Computed values

Within harmonic transition-state theory on RPBE//rev-vdW-DF2, the reaction SiH3CH3* → CH3* + SiH3* on Si-terminated CoSi2(111) precovered with 9.9 Cl per nm² (1.12 nm² cell) (remark: the layer has a lower arrangement that the search missed; the surface itself rearranges; may include a further rebuilding of the surface; no saddle, and the path may rise further) is found to have a log10 γ (reaction probability per gas-phase collision with the surface, no blocking by the layer, 300 °C) of -30.7.
the reaction Ni(Me-amd)2* → Ni(Me-amd)* + Me-amd* on Al/Ni-terminated NiAl(110) precovered with 7.3 CH3 per nm² (1.64 nm² cell, Me-amd: N,N'-dimethylacetamidinate) was studied in harmonic transition-state theory on rev-vdW-DF2 (remark: this method missed its lab check on clean surfaces' barriers; any barrier to entering the layer is left out; may be too fast, as any rise to the separated fragments isn't counted), where its log10 γ (reaction probability per gas-phase collision with the surface, no blocking by the layer, 300 °C) equals -3.6.
Within harmonic transition-state theory on RPBE//rev-vdW-DF2, the reaction IrCp(CO)2* → Ir(CO)2* + (Cp)* on Ir(211) precovered with 5.5 H per nm² (1.82 nm² cell) (remark: the saddle is mainly another motion than the bond's breaking; may be too fast, as any rise to the separated fragments isn't counted) is found to have a log10 γ (reaction probability per gas-phase collision with the surface, no blocking by the layer, 300 °C) of 0.0.
the reaction Ru(cymene)(chd)* → Ru(cymene)* + chd* on Ru(10-15) precovered with 11.8 H per nm² (1.69 nm² cell, chd: 1,3-cyclohexadiene, cymene: p-cymene) was studied in harmonic transition-state theory on r2SCAN+rVV10//rev-vdW-DF2 (remark: the same calculation in rev-vdW-DF2 missed its lab check on clean surfaces' barriers; the barrier may be far too high, as the path may not begin at the reactant's lowest pose; may be too fast, as any rise to the separated fragments isn't counted), where its log10 γ (reaction probability per gas-phase collision with the surface, no blocking by the layer, 300 °C) equals 0.0.
the reaction MoO2Cl2* → MoO2Cl* + Cl* on Si-terminated Mo3Si(110) precovered with 8.9 Si per nm² (1.35 nm² cell) was studied in harmonic transition-state theory on r2SCAN+rVV10//rev-vdW-DF2 (remark: the same calculation in rev-vdW-DF2 missed its lab check on clean surfaces' barriers; no saddle, as the path falls straight to the products; may be too fast, as any rise to the separated fragments isn't counted), where its log10 of the reactive sticking coefficient at 300 °C equals 0.0.
the cleavage of adsorbed CH3CH2OH to adsorbed CH3CHOH plus adsorbed H on Mo(110) precovered to 1.1 PhMe per nm² (1.75 nm² cell) was studied in harmonic transition-state theory on rev-vdW-DF2 (remark: this method missed its lab check on clean surfaces' barriers; any barrier to entering the layer is left out), where its log10 γ (reaction probability per gas-phase collision with the surface, no blocking by the layer, 300 °C) equals -1.9.
H elimination from the amidinate complex Rh(Me-amd)(CO)2* to Rh(CH3NC(CH3)NCH2)(CO)2* + H* on the B-covered (23.5 per nm²) (111) face of rhodium (1.57 nm² cell, Me-amd: N,N'-dimethylacetamidinate) was studied in harmonic transition-state theory on RPBE//rev-vdW-DF2 (remark: the layer has a lower arrangement that the search missed; the surface itself rearranges; the search may have missed a lower arrangement of the layer), where its log10 of the reactive sticking coefficient at 300 °C equals -16.4.
SiH2I2* → SiH2I* + I* on the Si-terminated TaSi2(10-12) surface with 7.9 CH3/nm² preadsorbed (1.53 nm² cell) was studied in harmonic transition-state theory on r2SCAN+rVV10//rev-vdW-DF2 (remark: the same calculation in rev-vdW-DF2 missed its lab check on clean surfaces' barriers; the layer has a lower arrangement that the search missed; the surface itself rearranges; a lower path, on which other bonds change too, may exist; the barrier may be too low, as DFT didn't follow the whole path), where its log10 γ (reaction probability per gas-phase collision with the surface, no blocking by the layer, 300 °C) equals -19.5.
Within harmonic transition-state theory on RPBE//rev-vdW-DF2, the reaction Si2Cl6* → SiCl2SiCl3* + Cl* on Si-terminated IrSi(011) (axes b < a < c) precovered with 3.8 PF3 per nm² (1.57 nm² cell) (remark: the saddle has no imaginary mode on a rigid slab; the saddle is mainly another motion than the bond's breaking; may be too fast, as any rise to the separated fragments isn't counted) is found to have a log10 γ (reaction probability per gas-phase collision with the surface, no blocking by the layer, 300 °C) of -27.3.
the reaction Si3H8* → SiH3SiH2SiH2* + H* on Si-terminated NbSi2(10-12) precovered with 7.8 CH3O per nm² (1.53 nm² cell) was studied in harmonic transition-state theory on RPBE//rev-vdW-DF2 (remark: the barrier may be too high, as the path starts above the reactants' lowest state; the surface itself rearranges; the layer rearranges into a higher form than its reference, and a lower one may exist), where its log10 γ (reaction probability per gas-phase collision with the surface, no blocking by the layer, 300 °C) equals -31.8.
the reaction SiHCl3* → SiHCl2* + Cl* on Co/Si-terminated CoSi(100) precovered with 20.5 Co per nm² (1.17 nm² cell) was studied in harmonic transition-state theory on rev-vdW-DF2 (remark: this method missed its lab check on clean surfaces' barriers; further bonds break past the saddle), where its log10 of the reactive sticking coefficient at 300 °C equals -0.3.
Within harmonic transition-state theory on r2SCAN+rVV10//rev-vdW-DF2, the reaction TiBr4* → TiBr3* + Br* on Al-terminated γ-TiAl(110) precovered with 8.8 CH3 per nm² (1.37 nm² cell) (remark: the same calculation in rev-vdW-DF2 missed its lab check on clean surfaces' barriers; the surface itself rearranges; counts from the reactant's rearranged layer; the top may be too high, as its layer is in a higher form than the reactant's; the search may have missed a lower arrangement of the layer; may include a further rebuilding of the surface; the layer is metastable; only an estimate, as no saddle converged; the slab's lower magnetic state isn't used; may be too fast, as any rise to the separated fragments isn't counted) is found to have a log10 γ (reaction probability per gas-phase collision with the surface, no blocking by the layer, 300 °C) of -6.6.
Within harmonic transition-state theory on rev-vdW-DF2, the MoCl5* → MoCl4* + Cl* step on Si-terminated t-MoSi2(112) at a CH3 precoverage of 6.5 nm⁻² (1.24 nm² cell) (remark: this method missed its lab check on clean surfaces' barriers; the layer has a lower arrangement that the search missed; the surface itself rearranges; may include a further rebuilding of the surface; any barrier to entering the layer is left out; may be too fast, as any rise to the separated fragments isn't counted) is found to have a log10 γ (reaction probability per gas-phase collision with the surface, no blocking by the layer, 300 °C) of 0.0.
the reaction Sc(Me-amd)Cp2* → Sc(cyclo[CCHCHCHCH])(Me-amd)(Cp)* + H* on Al/Sc-terminated Al3Sc(111) precovered with 2.0 (Cp) per nm² (2.03 nm² cell, Me-amd: N,N'-dimethylacetamidinate) was studied in harmonic transition-state theory on RPBE//rev-vdW-DF2 (remark: any barrier to entering the layer is left out; may be too fast, as any rise to the separated fragments isn't counted), where its log10 γ (reaction probability per gas-phase collision with the surface, no blocking by the layer, 300 °C) equals -25.0.